DFT results

Compound  Space group  System  lab value  Theory  Calculated bandgap energy [eV]
galena (lead sulfide)  -  (110) facet, t_film = 8.5 Å  bulk PbS (NaCl type, Fm-3m): band gap = 0.42 eV (300 K, direct)  DFT (PBEsol)  1.20
InAlMgO4  R3m  -  -  LAK  3.58
zinc-blende silicon carbide  -  -  band gap = 2.3 eV (3C, indirect)  GW (G0W0 from PBE)  2.22
rock-salt potassium chloride  -  (110) facet, t_film = 6.8 Å  bulk KCl (NaCl type, Fm-3m): band gap = 8.5 eV  DFT (PBE)  4.07
indium arsenide  -  (110) film, thickness t ≈ 9 Å  -  HSE06@PBE  1.40
cuprite-type Ag2O  Pn-3m  (111) surface, 10.7 Å film  Ag2O (Pn-3m): band gap = 1.46 eV (p-type)  DFT-LDA  0.44
monoclinic strontium zinc tungstate  -  (010) facet, t_film = 5.6 Å  -  PBE0@PBE  5.42
SeS11  C2  -  -  r²SCAN+rVV10  1.83
CuI  P3m1  -  CuI (F-43m): band gap = 3.1 eV (approximate value)  r²SCAN+D3(BJ)  2.14
GeSi2  P3m1  (11-20) facet, 7.8 Å layer with hydrogen surface passivation  -  DFT (PBE)  1.23
rutile titanium dioxide  -  (100) facet, t_film = 9.2 Å  bulk TiO2 (rutile, P42/mnm): band gap = 3.0 eV (direct)  r2SCAN meta-GGA  2.82
PdAsSe  P213  -  -  WC  0.00
C49 hafnium digermanide  -  (001) facet, t_film = 5.6 Å  bulk HfGe2 (Cmcm): band gap = 0 eV (a metal, no gap)  DFT-LDA  0.00
LiCo3Fe3Ge4  R3m  -  -  DFT (PBEsol)  0.00
RhPb2  I4/mcm  (101) facet, t_film = 8.8 Å  bulk RhPb2 (C16, I4/mcm): band gap = 0 eV (a metal, no gap)  RPBE  0.00
TiRuTe  F-43m  (110) facet, t_film = 10.7 Å  -  WC  0.26
GaHfP2F  Amm2  -  -  HSE06 hybrid DFT  0.40
orthorhombic bismuth selenide  -  (100) facet, t_film = 5.8 Å  bulk Bi2Se3 (tetradymite, R-3m): band gap = 0.27 eV (298 K)  HSE06@PBE  1.57
SnGeBi4Te8  C2/m  sheet, 1 monolayer  -  HSE06@PBE  1.01
zinc-blende CdS  F-43m  -  band gap = 2.42 eV (sphalerite, 298 K)  HSE06@PBE  2.04
SiSeS  Ima2  -  -  DFT-LDA  1.86
Li3Ag  P63/mmc  (0001) facet, t_film = 9.3 Å  -  DFT (PBEsol)  0.00
Ba2SrCdFe2O6  C2/m  -  -  DFT (PBE)  0.00
zirconia  P42/nmc  (100) facet, t_film = 7.2 Å  bulk ZrO2 (tetragonal, P42/nmc): band gap = 5.8 eV  HSE06@PBE  5.37